{"compound": "diamond-cubic Ge", "space_group": "Fd-3m", "system": "Bi on Ge's site next to C on Ge's site, at the measured lattice, charge 0, spin 1/2, about C3v symmetry, nucleus: Ge with 4 Ge at 2.45 Å, 8.37 Å from the atom with the most spin, mean of 3 alike", "method": "r2SCAN on HSE06 geometries", "remark": "the isotropic part lacks core polarization", "a_iso(⁷³Ge) [MHz]": -11.9, "⁷³Ge axial hyperfine parameter b (defined by A∥ = a + 2b) [MHz]": -0.65}